Crystal, Symmetry, Method, Total magnetic moment per atom [Bohr magnetons per atom]
KGd2H2S2, R-3m, DFT-r2SCAN, 0.00
monoclinic Al₅Mo₂TiSi, "C2, monoclinic", DFT-r2SCAN, 0.08